First-principles data

At the r2SCAN on HSE06 geometries level, Rh on Hf's site in monoclinic HfO2 in P21/c (charge 0, spin 1/2, about C1 symmetry, nucleus: Rh with 6 O at 1.91 to 2.17 Å, part of the defect and with the most spin) shows a Voronoi atomic spin population ρ of 0.696 electrons.
According to DD-PBE0 on HSE06 geometries, a Fe atom occupying a Zr lattice site (Fe_Zr) in monoclinic zirconia in P2_1/c (charge -2, spin 2, about C1 symmetry, nucleus: Zr with 7 O at 1.96 to 2.34 Å, 3.87 Å from the atom with the most spin) has a Voronoi atomic spin population ρ of 0.005 electrons.
At the PBEsol on HSE06 geometries level, the Ir interstitial (Ir_i) in 4H-silicon carbide (4H polytype, charge 0, spin 1/2, about C1 symmetry, nucleus: Si with 4 C at 1.77 to 1.89 Å, 1.77 Å from the atom with the most spin) shows a Voronoi atomic spin population ρ of 0.030 electrons.
At the hybrid DFT (HSE06) level, Sc on Hf's site next to Y on Zr's site in HfZrO4 in Pc (polar orthorhombic phase, Hf and Zr in alternate (001) planes, charge -1, spin 1/2, about C1 symmetry, nucleus: Hf with 7 O at 2.04 to 2.22 Å, 2.17 Å from the atom with the most spin) (remark: this charge is never the stable one) shows a Voronoi atomic spin population ρ of -0.016 electrons, a site-projected net spin of s character (PAW sphere) of -0.001 electrons, a PAW-sphere p spin population of the atom of -0.001 electrons and a d-orbital spin population in the atom's PAW sphere of -0.016 electrons.